DFT results

crystal	space group	method	volume per atom [A^3/atom]
ZrPtNiZn	I4̄m2, tetragonal	PET-OMat-S (machine-learned potential)	15.7